Calculated properties

r2SCAN gives RbPtO$_{2}$ (Cmcm, No. 63) an elastic stiffness C44 of 12.5 GPa, an elastic stiffness C55 of 5.0 GPa and an elastic stiffness C66 of 6.8 GPa.

r2SCAN+U gives Mn$_{3}$Ti(PO$_{4}$)$_{4}$ (Pm, No. 6) an elastic stiffness C46 of 0.0 GPa.

r2SCAN predicts that BaCu$_{3}$Al$_{2}$ (Cmcm, No. 63) has an elastic stiffness C11 of 113 GPa, an elastic stiffness C12 of 44.8 GPa, an elastic stiffness C13 of 40.4 GPa, an elastic stiffness C22 of 98.1 GPa, an elastic stiffness C23 of 55.2 GPa and an elastic stiffness C33 of 135 GPa.

r2SCAN predicts that Sr2Zn2GeSi (P-6m2) has an elastic stiffness C11 of 134 GPa, an elastic stiffness C12 of 20.8 GPa, an elastic stiffness C13 of 27.3 GPa, an elastic stiffness C33 of 74.7 GPa and an elastic stiffness C44 of 37.0 GPa.

r2SCAN predicts that V$_{2}$Fe$_{3}$Pt$_{4}$ (C2/m, No. 12) has an elastic stiffness C44 of 145 GPa, an elastic stiffness C55 of 80.4 GPa, an elastic stiffness C66 of 132 GPa, an elastic stiffness C15 of 21.8 GPa, an elastic stiffness C25 of 11.7 GPa and an elastic stiffness C35 of -37.6 GPa.

r2SCAN gives Ga$_{2}$Al$_{3}$O$_{8}$ (C2/m, No. 12) an elastic stiffness C46 of -50.0 GPa.

r2SCAN gives ZrNb$_{2}$W (P4/mmm, No. 123) an elastic stiffness C11 of 251 GPa, an elastic stiffness C12 of 130 GPa, an elastic stiffness C13 of 117 GPa, an elastic stiffness C33 of 202 GPa, an elastic stiffness C44 of 25.1 GPa and an elastic stiffness C66 of 2.7 GPa.

r2SCAN predicts that Pd$_{20}$Ag$_{3}$P$_{6}$ (Fm-3m, No. 225) has an elastic stiffness C11 of 227 GPa, an elastic stiffness C12 of 138 GPa and an elastic stiffness C44 of 37.4 GPa.

r2SCAN predicts that K$_{4}$Cd$_{2}$SnGe (Amm2, No. 38) has an elastic stiffness C11 of 26.8 GPa, an elastic stiffness C12 of 5.4 GPa, an elastic stiffness C13 of 15.6 GPa, an elastic stiffness C22 of 33.5 GPa, an elastic stiffness C23 of 6.0 GPa and an elastic stiffness C33 of 32.2 GPa.

r2SCAN predicts that Sc$_{5}$Rh$_{2}$ (C2/c, No. 15) has an elastic stiffness C44 of 32.9 GPa, an elastic stiffness C55 of 34.3 GPa, an elastic stiffness C66 of 15.2 GPa, an elastic stiffness C15 of 0.9 GPa, an elastic stiffness C25 of -2.6 GPa and an elastic stiffness C35 of 3.5 GPa.

r2SCAN gives La$_{2}$PdCu$_{3}$Al$_{4}$ (P-4m2, No. 115) an elastic stiffness C11 of 152 GPa, an elastic stiffness C12 of 44.6 GPa, an elastic stiffness C13 of 78.9 GPa, an elastic stiffness C33 of 107 GPa, an elastic stiffness C44 of 35.9 GPa and an elastic stiffness C66 of 28.0 GPa.

r2SCAN predicts that Ti$_{2}$NbC$_{3}$ (Pnma, No. 62) has an elastic stiffness C11 of 556 GPa, an elastic stiffness C12 of 128 GPa, an elastic stiffness C13 of 158 GPa, an elastic stiffness C22 of 591 GPa, an elastic stiffness C23 of 131 GPa and an elastic stiffness C33 of 553 GPa.

r2SCAN+rVV10 gives TiF$_{4}$ (P-1, No. 2) an elastic stiffness C24 of 3.8 GPa, an elastic stiffness C25 of 0.8 GPa, an elastic stiffness C26 of -1.3 GPa, an elastic stiffness C34 of -3.4 GPa, an elastic stiffness C35 of -2.2 GPa and an elastic stiffness C36 of -0.6 GPa.

r2SCAN predicts that MoFeP$_{2}$ (P6$_{3}$/mmc, No. 194) has an elastic stiffness C11 of 315 GPa, an elastic stiffness C12 of 97.7 GPa, an elastic stiffness C13 of 126 GPa, an elastic stiffness C33 of 379 GPa and an elastic stiffness C44 of 175 GPa.

r2SCAN+U gives VO$_{2}$ (P-1, No. 2) an elastic stiffness C44 of 43.5 GPa, an elastic stiffness C55 of 53.9 GPa, an elastic stiffness C66 of 55.4 GPa, an elastic stiffness C14 of -11.4 GPa, an elastic stiffness C15 of -19.7 GPa and an elastic stiffness C16 of -14.3 GPa.

r2SCAN predicts that CaSc2Pd3 (P4/mmm) has an elastic stiffness C11 of 128 GPa, an elastic stiffness C12 of 73.9 GPa, an elastic stiffness C13 of 63.8 GPa, an elastic stiffness C33 of 132 GPa, an elastic stiffness C44 of 31.3 GPa and an elastic stiffness C66 of 37.4 GPa.

r2SCAN+rVV10 gives C$_{26}$H$_{26}$Cu$_{2}$N$_{8}$O$_{8}$ (P-1, No. 2) an elastic stiffness C11 of 36.0 GPa, an elastic stiffness C12 of 19.9 GPa, an elastic stiffness C13 of 14.7 GPa, an elastic stiffness C22 of 32.3 GPa, an elastic stiffness C23 of 12.1 GPa and an elastic stiffness C33 of 48.1 GPa.

r2SCAN+rVV10 predicts that BaSrCuS3 (Cmcm) has an elastic stiffness C44 of 2.9 GPa, an elastic stiffness C55 of 26.4 GPa and an elastic stiffness C66 of 30.1 GPa.

r2SCAN predicts that La8RhGa2 (C2/m) has an elastic stiffness C46 of 5.5 GPa.

r2SCAN+rVV10 predicts that C$_{8}$H$_{10}$Mn$_{3}$N$_{8}$O$_{10}$ (P2$_{1}$/c, No. 14) has an elastic stiffness C11 of 63.4 GPa, an elastic stiffness C12 of 36.6 GPa, an elastic stiffness C13 of 33.5 GPa, an elastic stiffness C22 of 92.9 GPa, an elastic stiffness C23 of 29.8 GPa and an elastic stiffness C33 of 43.0 GPa.

r2SCAN predicts that Na$_{3}$BS$_{3}$ (C2/c, No. 15) has an elastic stiffness C46 of 2.7 GPa.

r2SCAN+rVV10 predicts that ordered Zr$_{0.75}$Ti$_{0.25}$Se$_{2}$ (R-3m, No. 166) has an elastic stiffness C11 of 116 GPa, an elastic stiffness C12 of 25.4 GPa, an elastic stiffness C13 of 9.7 GPa, an elastic stiffness C33 of 34.6 GPa, an elastic stiffness C44 of 3.9 GPa and an elastic stiffness C14 of 0.9 GPa.

r2SCAN gives beta-FeP$_{4}$ (C2/c, No. 15) an elastic stiffness C11 of 342 GPa, an elastic stiffness C12 of 85.7 GPa, an elastic stiffness C13 of 41.7 GPa, an elastic stiffness C22 of 311 GPa, an elastic stiffness C23 of 40.7 GPa and an elastic stiffness C33 of 333 GPa.

r2SCAN predicts that CaSiO3 (C2/m) has an elastic stiffness C11 of 141 GPa, an elastic stiffness C12 of 58.5 GPa, an elastic stiffness C13 of 34.0 GPa, an elastic stiffness C22 of 218 GPa, an elastic stiffness C23 of 42.6 GPa and an elastic stiffness C33 of 171 GPa.